DFT results

[r²SCAN+rVV10 shifted to the HSE06 gap] Mg₃MnSe₄ (Pmn2₁): refractive index n (λ → ∞) = 2.14, high-frequency relative permittivity = 4.58, real part of the complex refractive index at 589 nm = 2.23, zero-frequency electronic birefringence Δn(0) = 0.020, birefringence at 589 nm = 0.027, Abbe number = 17
[r²SCAN+U shifted to the HSE06 gap] CdV₂(P₂O₇)₂ (P1̄): refractive index n (λ → ∞) = 1.73, high-frequency relative permittivity = 2.98, real part of the complex refractive index at 589 nm = 1.75, zero-frequency electronic birefringence Δn(0) = 0.079, birefringence at 589 nm = 0.089, Abbe number = 37